{"formula": "cobalt aluminide", "sg": "Pm-3m", "case": "helium interstitial defect (He_i), most stable position, He coordination: 2 Co", "xc": "r2SCAN", "remark": "run without spin, though r2SCAN would give the crystal moments", "minimum He-Co distance [Å]": 1.62, "distance between the He atom and the closest Co site of the perfect lattice [Å]": 1.41}